Calculations on the second intermediate in the aqueous cleavage of the Ge-O bond of Ge(OH)F2-OSiH3 (a cluster model of SiGe's oxide) by HF2⁻ (3 further explicit waters, etchant at 1 mol/L, associative path; at this point: adduct) with ωB97M-V/SMD//B3LYP-D4 yield a Ge-O Wiberg bond order (bond to the leaving group) of 0.53, an intrinsic atomic orbital charge on the central Ge of 1.81 e and an intrinsic atomic orbital charge on the leaving O of -0.96 e.